First-principles data

Calculations on CsCl-type PdLi with PBEsol (remark: without LO-TO splitting) yield a highest optical phonon frequency at Γ of 393 cm^-1.
Calculations on CaMgZn₂Al (space group I4̄m2) (-0.75% (001) biaxial strain) with PET-OMat-S (machine-learned potential) (remark: without LO-TO splitting) yield a highest optical phonon frequency at Γ of 273 cm^-1.
With HSE06, we obtain for SrNi2Si2 (space group I4/mmm) (-1.2% biaxial strain in the (001) plane) (remark: without LO-TO splitting) a highest optical phonon frequency at Γ of 361 cm^-1.
Calculations on Sc₆SiGeC₂ (space group Fm3̄m) with HSE03 (remark: without LO-TO splitting) yield a highest optical phonon frequency at Γ of 587 cm^-1.
Calculations on TiSTe (space group P3̄m1) (-4.5% equibiaxial strain in (0001), other strain components zero) with rVV10 (remark: without LO-TO splitting) yield a highest optical phonon frequency at Γ of 382 cm^-1.
Calculations on ordered Mg₀.₅Zn₀.₅S (space group I4̄2d) (under 1 GPa pressure) with r²SCAN (remark: without LO-TO splitting) yield a highest optical phonon frequency at Γ of 364 cm^-1.
Calculations on RbGaH₄ (space group F4̄3m) (+1% equibiaxial strain in (111), other strain components zero) with r²SCAN (remark: without LO-TO splitting) yield a highest optical phonon frequency at Γ of 1864 cm^-1.
Calculations on AlGa₂NAs₂ (space group Imm2) with LDA (remark: without LO-TO splitting) yield a highest optical phonon frequency at Γ of 485 cm^-1.
Calculations on B11 TiAg ([110] axis strained uniaxially by +0.8%) with BEEF-vdW (remark: without LO-TO splitting) yield a highest optical phonon frequency at Γ of 293 cm^-1.
With PBEsol, we obtain for Na₂ThAs₂ (space group P3̄m1) (remark: without LO-TO splitting) a highest optical phonon frequency at Γ of 197 cm^-1.
Calculations on V₂S (space group P4/nmm) with vdW-DF3-opt1 (remark: without LO-TO splitting) yield a highest optical phonon frequency at Γ of 387 cm^-1.
Calculations on ScPtPdZn (space group I4̄m2) with PBEsol (remark: without LO-TO splitting) yield a highest optical phonon frequency at Γ of 263 cm^-1.
With PBEsol, we obtain for Sc2GeSe (space group P63/mmc) (on the lattice of Sc2GeTe) (remark: without LO-TO splitting) a highest optical phonon frequency at Γ of 260 cm^-1.
Calculations on BaCuAlSi₂ (space group I4̄m2) with PET-OMat-S (machine-learned potential) (remark: without LO-TO splitting) yield a highest optical phonon frequency at Γ of 329 cm^-1.
Calculations on indium(III) telluride (space group P2₁/m) (in the unit cell of Sc₂Te₃) with r²SCAN (remark: without LO-TO splitting) yield a highest optical phonon frequency at Γ of 171 cm^-1.
Calculations on Mo₂GaC (space group R3m) with PET-OMAD-S (machine-learned potential) (remark: without LO-TO splitting) yield a highest optical phonon frequency at Γ of 651 cm^-1.
With r²SCAN, we obtain for PdSn₂ (space group Fm3̄m) (remark: without LO-TO splitting) a highest optical phonon frequency at Γ of 138 cm^-1.
With SevenNet-l3i5 (machine-learned potential), we obtain for Co2SiGe2 (space group P-3m1) (remark: without LO-TO splitting) a highest optical phonon frequency at Γ of 311 cm^-1.
With r²SCAN, we obtain for MgAg₂GeSe₄ (space group I4̄) ([100] axis strained uniaxially by -0.8%) (remark: without LO-TO splitting) a highest optical phonon frequency at Γ of 280 cm^-1.
With MACE-MPA-0 (machine-learned potential), we obtain for LaY3Ag2 (space group P4/mmm) (remark: without LO-TO splitting) a highest optical phonon frequency at Γ of 117 cm^-1.
With r²SCAN, we obtain for B₇N₆As (space group R3m) (remark: without LO-TO splitting) a highest optical phonon frequency at Γ of 1279 cm^-1.
Calculations on WMnIrRh (space group I4̄m2) with r²SCAN (remark: not the ground state; without LO-TO splitting) yield a highest optical phonon frequency at Γ of 242 cm^-1.
With rVV10, we obtain for InGa₂AlSb₄ (space group I4̄2m) (remark: without LO-TO splitting) a highest optical phonon frequency at Γ of 299 cm^-1.
With MACE-MPA-0 (machine-learned potential), we obtain for Rh2ZnB2 (space group I4/mmm) (remark: doubtful: it relaxed to a cell whose proportions differ from the given one's by over 8%; without LO-TO splitting) a highest optical phonon frequency at Γ of 593 cm^-1.
Calculations on La₂NbAsO₈ (space group I4̄m2) with PBEsol (remark: without LO-TO splitting) yield a highest optical phonon frequency at Γ of 872 cm^-1.
Calculations on ordered GeS₁.₅Se₀.₅ (space group Pm) with rVV10 (remark: without LO-TO splitting) yield a highest optical phonon frequency at Γ of 340 cm^-1.
Calculations on Lu₄S₂TeSeH₄ (space group C2/m) with r²SCAN (remark: without LO-TO splitting) yield a highest optical phonon frequency at Γ of 1225 cm^-1.
With PET-OMat-S (machine-learned potential), we obtain for KNa2CdH5 (space group Immm) (remark: without LO-TO splitting) a highest optical phonon frequency at Γ of 1263 cm^-1.
With r²SCAN, we obtain for ZrTi₂AgN (space group P4/mmm) ([110] axis strained uniaxially by +1%) (remark: without LO-TO splitting) a highest optical phonon frequency at Γ of 603 cm^-1.
With r²SCAN, we obtain for ordered In₀.₇₅Al₀.₂₅N (space group Pm) (remark: without LO-TO splitting) a highest optical phonon frequency at Γ of 675 cm^-1.
Calculations on FeNi₄ (space group Immm) (+1.5% (100) biaxial strain) with EAM (force field) (remark: without LO-TO splitting) yield a highest optical phonon frequency at Γ of 365 cm^-1.
Calculations on ordered In₀.₅Ga₀.₅S (space group I4/mcm) with LDA (remark: without LO-TO splitting) yield a highest optical phonon frequency at Γ of 383 cm^-1.